Calculated properties

| Formula | Case | Functional | Remark | Quadrupole coupling C_Q of ¹⁷O [MHz] | Field-gradient asymmetry η |
|---|---|---|---|---|---|
| a-InGaZnO4 model prepared by cooling at 3 K/ps | O atom (bonded to 2 In and 1 Zn at 1.85 to 2.10 Å), defect-free, quenched sample 5 | r2SCAN | such values missed their lab check; a learned potential made the glass | 4.32 | 0.31 |